Relaxed structures from a DFT study of the aqueous equilibrium [TaO(C2HO4)(C2O4)(H2O)2] ⇌ [Ta(C2O4)2(OH)2(H2O)]⁻ + H⁺; ligand, in any protonation state: oxalate

They can include metastable forms and fragments. Learned potentials proposed many of the starting structures.

A dissolved species (4 C, 2 H, 10 O and 1 Ta atoms, charge -1, singlet), relaxed in B3LYP-D4 in a continuum of water:
17
pbc="F F F"
Ta -0.214 0.397 -0.718
O -1.594 -1.13 -0.733
C -2.219 -1.498 0.356
O -3.041 -2.388 0.435
C -1.788 -0.639 1.582
O -0.912 0.258 1.242
O -2.246 -0.819 2.695
O 1.263 -0.913 -0.033
C 2.386 -0.467 0.443
O 3.302 -1.135 0.885
C 2.447 1.089 0.382
O 1.351 1.594 -0.126
O 3.409 1.724 0.763
O 0.17 -0.022 -2.519
O -1.223 1.963 -1.026
H 0.268 -0.829 -3.046
H -1.358 2.814 -0.582

A dissolved species (4 C, 4 H, 11 O and 1 Ta atoms, charge -1, singlet), relaxed in B3LYP-D4 in a continuum of water:
20
pbc="F F F"
Ta -0.371 -0.13 0.507
O 1.136 -1.125 1.569
C 2.015 -1.899 0.998
O 2.903 -2.504 1.57
C 1.795 -1.963 -0.532
O 0.789 -1.234 -0.89
O 2.502 -2.631 -1.269
O -1.024 0.477 -1.455
C -0.407 1.435 -2.06
O -0.641 1.852 -3.185
C 0.728 2.054 -1.187
O 0.818 1.469 -0.024
O 1.424 2.973 -1.574
O -1.684 -1.499 0.425
O -0.603 0.444 2.357
O -2.054 1.384 0.638
H -2.105 -1.922 -0.339
H 0.02 0.067 2.997
H -2.743 1.337 -0.047
H -2.498 1.414 1.503

A dissolved species (4 C, 4 H, 11 O and 1 Ta atoms, charge -1, singlet), relaxed in B3LYP-D4 in a continuum of water:
20
pbc="F F F"
Ta 1.1 -0.48 -0.088
O 0.062 1.09 0.735
C -1.019 1.796 0.749
O -1.914 1.7 1.571
C -1.143 2.882 -0.368
O -1.971 3.765 -0.257
O -0.339 2.806 -1.4
O 0.406 -1.712 1.486
C -0.774 -2.248 1.435
O -1.274 -2.971 2.281
C -1.533 -1.867 0.128
O -0.817 -1.104 -0.641
O -2.663 -2.262 -0.106
O 1.265 0.783 -1.592
O 1.84 -1.918 -1.09
O 2.617 -0.124 0.992
H 0.293 2.01 -1.433
H 1.54 0.505 -2.479
H 1.491 -2.407 -1.851
H 2.832 -0.242 1.929

A dissolved species (4 C, 2 H, 10 O and 1 Ta atoms, charge -1, singlet), relaxed in B3LYP-D4 in a continuum of water:
17
pbc="F F F"
Ta -0.04 0.844 -0.1
O 1.402 -0.662 -0.122
C 1.711 -1.284 -1.22
O 2.513 -2.192 -1.337
C 0.914 -0.715 -2.432
O 0.101 0.242 -2.067
O 1.056 -1.132 -3.563
O -2.346 -1.99 1.884
C -1.619 -1.079 1.532
O -1.334 -0.745 0.31
C -0.906 -0.143 2.554
O -0.174 0.759 1.951
O -1.038 -0.261 3.755
O -1.453 1.975 -0.625
O 1.299 2.166 0.095
H -2.179 1.976 -1.267
H 2.092 2.242 0.649

A dissolved species (4 C, 2 H, 10 O and 1 Ta atoms, charge -1, singlet), relaxed in B3LYP-D4 in a continuum of water:
17
pbc="F F F"
Ta -0.698 -0.385 -0.271
O 0.62 -1.96 -0.414
C 1.516 -2.192 0.512
O 2.329 -3.093 0.502
C 1.422 -1.154 1.671
O 0.473 -0.294 1.457
O 2.164 -1.19 2.635
O -1.452 1.492 0.12
C -0.795 2.574 -0.209
O -1.159 3.714 -0.003
C 0.548 2.235 -0.922
O 0.713 0.951 -1.028
O 1.31 3.098 -1.316
O -2.167 -1.097 0.674
O -1.291 -0.805 -2.017
H -2.687 -0.867 1.459
H -0.846 -1.026 -2.849

A dissolved species (4 C, 4 H, 11 O and 1 Ta atoms, charge -1, singlet), relaxed in B3LYP-D4 in a continuum of water:
20
pbc="F F F"
Ta 0.308 0.234 0.404
O 0.836 -0.739 -1.389
C 0.114 -1.702 -1.872
O 0.292 -2.263 -2.941
C -1.047 -2.095 -0.915
O -1.057 -1.37 0.16
O -1.83 -2.992 -1.181
O 0.196 2.304 0.793
C -0.612 3.085 0.151
O -0.755 4.283 0.331
C -1.409 2.3 -0.921
O -1.084 1.038 -0.917
O -2.227 2.82 -1.656
O 2.166 0.755 0.379
O -0.374 0.206 2.202
O 1.382 -1.632 1.182
H 2.866 0.139 0.11
H -0.617 -0.613 2.661
H 0.799 -2.313 1.561
H 2.054 -1.445 1.86

A dissolved species (4 C, 2 H, 10 O and 1 Ta atoms, charge -1, singlet), relaxed in B3LYP-D4 in a continuum of water:
17
pbc="F F F"
Ta 0.709 0.322 0.342
O 0.227 -1.087 -1.114
C -0.002 -2.328 -0.802
O -0.322 -3.219 -1.567
C 0.19 -2.57 0.725
O 0.529 -1.47 1.348
O 0.04 -3.659 1.239
O -3.182 1.68 -0.225
C -1.983 1.467 -0.21
O -1.369 0.547 0.469
C -0.979 2.322 -1.04
O 0.252 1.904 -0.884
O -1.326 3.255 -1.734
O 2.49 0.369 -0.306
O 1.025 1.133 2.009
H 2.855 0.331 -1.204
H 0.846 1.003 2.952

A dissolved species (4 C, 4 H, 11 O and 1 Ta atoms, charge -1, singlet), relaxed in B3LYP-D4 in a continuum of water:
20
pbc="F F F"
Ta 0.091 -0.548 0.091
O 1.809 -1.497 -0.679
C 2.716 -0.855 -1.345
O 3.747 -1.322 -1.797
C 2.328 0.637 -1.514
O 1.187 0.892 -0.94
O 3.02 1.44 -2.109
O -0.323 1.21 1.201
C -1.145 2.105 0.746
O -1.385 3.184 1.263
C -1.832 1.649 -0.573
O -1.435 0.472 -0.944
O -2.647 2.347 -1.154
O -0.661 -2.083 -0.805
O 0.957 -1.068 1.728
O -1.753 -1.04 1.349
H -1.621 -2.192 -0.895
H 0.61 -0.83 2.602
H -1.843 -0.527 2.171
H -1.821 -1.976 1.606

A dissolved species with 12 outer waters (4 C, 26 H, 22 O and 1 Ta atoms, charge -1, singlet), relaxed in B3LYP-D4 in a continuum of water:
53
pbc="F F F"
Ta 0.291 1.265 0.501
O 1.927 -0.054 0.214
C 2.273 -0.427 -0.971
O 3.162 -1.219 -1.251
C 1.413 0.274 -2.065
O 0.508 1.054 -1.544
O 1.584 0.108 -3.259
O -1.53 -2.208 2.001
C -0.931 -1.165 1.783
O -0.756 -0.596 0.636
C -0.279 -0.346 2.932
O 0.278 0.748 2.505
O -0.311 -0.717 4.094
O -1.346 2.133 0.216
O 1.362 2.711 0.926
H -2.191 1.858 -0.318
H 2.044 3.061 1.605
O 0.245 -4.001 -2.427
H 1.182 -3.8 -2.686
H -0.118 -4.514 -3.164
O -1.373 -1.898 -1.811
H -1.021 -1.487 -0.995
H -0.741 -2.622 -2.052
O 2.83 -3.394 -3.046
H 3.009 -2.681 -2.4
H 2.797 -2.91 -3.903
O -3.377 1.459 -1.149
H -3.876 0.735 -0.689
H -2.96 1.037 -1.942
O -3.35 -2.832 -0.094
H -2.75 -2.6 -0.84
H -2.757 -2.75 0.682
O -4.777 -0.505 0.142
H -4.286 -1.365 0.076
H -4.813 -0.311 1.091
O 3.404 1.407 4.266
H 2.62 1.238 4.849
H 4.157 1.489 4.87
O 3.075 3.517 2.636
H 2.743 4.265 3.156
H 3.201 2.772 3.287
O 1.209 0.886 5.817
H 0.624 0.343 5.242
H 0.703 1.695 5.992
O -1.968 0.346 -3.237
H -1.729 -0.515 -2.81
H -1.168 0.884 -3.12
O -1.464 4.898 0.793
H -1.431 3.94 0.585
H -2.328 5.186 0.464
O 2.687 -1.634 -5.192
H 1.976 -1.775 -5.836
H 2.326 -0.981 -4.558

A dissolved species with 12 outer waters (4 C, 26 H, 22 O and 1 Ta atoms, charge -1, singlet), relaxed in B3LYP-D4 in a continuum of water:
53
pbc="F F F"
Ta 0.07 -0.066 -1.715
O 0.778 -1.987 -1.105
C 1.413 -2.729 -1.942
O 1.867 -3.848 -1.728
C 1.57 -2.042 -3.332
O 1.019 -0.853 -3.349
O 2.139 -2.568 -4.266
O -3.667 -1.942 -1.693
C -2.626 -1.348 -1.474
O -1.646 -1.169 -2.299
C -2.339 -0.69 -0.093
O -1.179 -0.089 -0.064
O -3.127 -0.75 0.832
O -0.568 1.442 -2.679
O 1.44 0.729 -0.775
H -0.153 2.358 -2.751
H 2.178 0.617 -0.006
O 3.5 3.151 1.537
H 3.484 3.381 2.478
H 2.594 3.355 1.207
O 3.122 0.477 1.018
H 2.571 0.127 1.776
H 3.355 1.405 1.273
O -2.407 -0.19 3.502
H -2.689 -0.36 2.577
H -1.697 0.469 3.397
O -3.248 2.068 -1.66
H -2.358 1.838 -1.989
H -3.138 2.131 -0.699
O -1.477 -2.654 4.316
H -2.246 -3.243 4.322
H -1.839 -1.764 4.075
O -0.473 1.514 2.168
H -0.769 0.97 1.41
H -0.008 2.264 1.74
O 0.106 -2.549 2.033
H -0.424 -2.796 2.821
H 0.578 -3.355 1.725
O 1.464 -4.717 0.921
H 1.636 -4.427 -0.004
H 2.343 -4.857 1.305
O 1.453 -0.354 2.936
H 1.03 -1.186 2.603
H 0.777 0.34 2.761
O 0.505 3.821 -2.873
H -0.133 4.503 -2.609
H 1.239 3.914 -2.243
O 0.947 3.271 0.487
H 0.511 3.996 0.013
H 1.017 2.537 -0.155
O -2.222 0.823 -4.915
H -1.645 1.047 -4.156
H -2.628 -0.017 -4.656

A dissolved species with 12 outer waters (4 C, 28 H, 23 O and 1 Ta atoms, charge -1, singlet), relaxed in B3LYP-D4 in a continuum of water:
56
pbc="F F F"
Ta -0.019 -0.326 -0.324
O 1.311 -1.406 0.961
C 2.541 -1.622 0.649
O 3.367 -2.215 1.331
C 2.877 -1.023 -0.736
O 1.844 -0.458 -1.275
O 3.99 -1.092 -1.234
O -0.488 -0.142 -2.423
C -0.413 0.989 -3.023
O -0.74 1.205 -4.188
C 0.133 2.126 -2.116
O 0.333 1.73 -0.903
O 0.329 3.252 -2.556
O -0.808 -2.005 -0.49
O -0.372 0.446 1.415
O -2.092 0.426 -0.482
H -1.742 -2.381 -0.636
H 0.279 0.342 2.17
H -2.712 0.031 -1.161
H -2.591 0.498 0.369
O -2.985 0.506 2.067
H -3.37 1.29 2.488
H -2.005 0.601 2.13
O 2.495 -2.164 4.01
H 2.811 -2.306 3.09
H 1.869 -2.887 4.167
O 4.126 0.231 -3.743
H 5.034 0.128 -4.062
H 4.111 -0.237 -2.881
O -3.231 -2.298 2.034
H -3.279 -1.323 2.116
H -2.291 -2.504 2.246
O 3.325 1.462 1.902
H 4.082 1.893 2.324
H 2.748 2.199 1.585
O 1.496 3.322 1.047
H 1.016 2.771 0.388
H 0.862 3.463 1.767
O -3.226 -2.866 -0.654
H -3.617 -2.13 -1.175
H -3.385 -2.651 0.3
O -2.775 -0.648 -4.713
H -3.365 -0.29 -5.394
H -2.03 -0.007 -4.656
O -0.544 -2.849 2.68
H 0.115 -2.37 2.139
H -0.392 -2.532 3.583
O 1.344 0.351 3.468
H 2.119 0.749 3.004
H 1.651 -0.554 3.705
O -3.814 -0.636 -2.206
H -3.483 -0.641 -3.144
H -4.667 -0.176 -2.224
O 1.522 5.296 -0.989
H 1.601 4.787 -0.157
H 1.103 4.644 -1.588

A dissolved species with 12 outer waters (4 C, 28 H, 23 O and 1 Ta atoms, charge -1, singlet), relaxed in B3LYP-D4 in a continuum of water:
56
pbc="F F F"
Ta -0.663 0.001 0.209
O 0.871 -1.053 1.178
C 1.742 -1.774 0.556
O 2.64 -2.41 1.096
C 1.523 -1.744 -0.971
O 0.512 -1 -1.277
O 2.23 -2.363 -1.751
O -1.609 0.304 -1.708
C -1.136 1.178 -2.509
O -1.513 1.359 -3.668
C 0.014 2.012 -1.874
O 0.249 1.656 -0.649
O 0.61 2.882 -2.489
O -1.873 -1.444 0.354
O -0.588 0.797 1.988
O -2.41 1.369 0.414
H -2.566 -1.709 -0.318
H -0.249 0.253 2.744
H -3.285 1.083 -0.008
H -2.577 1.546 1.354
O 3.464 1.135 2.435
H 3.206 0.324 2.931
H 2.68 1.73 2.468
O -4.641 0.578 -0.693
H -4.446 -0.351 -0.964
H -5.367 0.514 -0.054
O 0.054 -0.847 4.075
H -0.484 -1.599 3.716
H -0.346 -0.618 4.927
O -3.047 -1.094 -4.045
H -3.822 -0.955 -4.61
H -2.605 -0.22 -3.999
O 3.594 0.652 -0.314
H 3.547 0.778 0.662
H 3.442 1.55 -0.677
O -1.367 -2.811 2.806
H -2.204 -3.076 3.218
H -1.623 -2.395 1.955
O 3.157 3.281 -1.328
H 3.071 3.853 -0.55
H 2.253 3.242 -1.707
O 2.793 -1.267 3.729
H 2.793 -1.787 2.9
H 1.837 -1.146 3.928
O -3.725 -1.884 -1.509
H -3.469 -1.653 -2.44
H -4.261 -2.69 -1.561
O -0.714 3.33 -5.508
H -0.954 2.66 -4.832
H -1.354 3.195 -6.222
O 4.69 -3.955 -0.076
H 3.954 -3.41 0.277
H 5.133 -4.302 0.712
O 1.258 2.845 2.327
H 1.041 3.263 3.174
H 0.541 2.186 2.181
